| Formula | Space group | Case | experimental value | Method | Computed band-gap energy [eV] |
|---|---|---|---|---|---|
| Ga3P2As | Imm2 | - | - | revPBE | 1.32 |
| C<sub>3</sub>Si | R3m, #160 | - | - | DFT-PBE | 1.48 |
| zinc blende aluminum arsenide(1 1 0) slab | F-43m, #216 | d<sub>slab</sub> = 12.2 Å | bulk AlAs (F-43m): band gap 2.16 eV (298 K) | DFT (r2SCAN) | 1.36 |
| β-germanium nitride(0001) slab | - | d<sub>slab</sub> = 4.6 Å | - | DFT-PBE | 0.48 |
| In4As3P | P-43m | - | - | PBE+D3(BJ) | 0.00 |
| LaYO3 | P3m1 | - | - | HSE06@PBE | 5.92 |
| ZnCdS<sub>2</sub> | P3m1, #156 | - | - | DFT (LDA) | 1.11 |
| Ba4Ti3SnO12 | R3m | - | - | PBE0 | 5.10 |